DFT results

Within r2SCAN+rVV10 with HSE06 band edges, nickel subsulfide (10-11) [R32] on top of boron nitride (100) [F-43m] (remark: this method failed a lab check: a barrier's change between two metals on one substrate) is found to have a Schottky barrier height for electrons of 4.35 eV and a Schottky barrier height for holes of 1.44 eV. Within r2SCAN+rVV10, P-3m1 CaI2(0001) on R-3m Ca2AsI(0001) is found to have a work of separation per unit area of 0.116 J/m², a shortest interfacial contact distance of 4.06 Å and an interface dipole (ID) of 0.00193 eV. Zr5Ge3(0001) [P63/mcm]/lanthanum oxide (0001) [P-3m1] was studied in r2SCAN+rVV10 (remark: this method failed a lab check: work of separation), where its work of separation per unit area equals 1.71 J/m². Within DFT-r2SCAN, tetragonal hafnium iridium antimonide Hf5Ir2Sb (I4/mcm) is found to have a mean atomic volume of 20 Å^3/atom. Pd(111) on ZrO2(001) (tetragonal zirconia structure) was studied in r2SCAN+rVV10, where its film–substrate separation equals 1.94 Å. silicon(110) [Fd-3m]/Ga2AsP(100) [P-4m2] [zincblende (110)] was studied in r2SCAN+rVV10, where its work of separation per unit area equals 2.68 J/m², its shortest interfacial contact distance equals 2.29 Å and its interface dipole (ID) equals 0.183 eV. Fm-3m SrF2(110) on P63/mmc MoS2(0001), fit 2 was studied in r2SCAN+rVV10 with HSE06 band edges, where its valence band offset of the film with respect to the substrate equals -3.06 eV and its conduction band offset of the film with respect to the substrate equals 4.56 eV. Within HSE06 with spin–orbit coupling, the Ga0.5In0.5As/In0.125Al0.75Ga0.125As0.625Sb0.375 interface on In0.9375Ga0.0625P(001) is found to have a conduction band offset of the second layer with respect to the first layer of 0.878 eV, a valence band offset of the first layer with respect to the second layer of -0.0363 eV, a computed energy gap of the first layer of 0.687 eV and a computed energy gap of the second layer of 1.53 eV.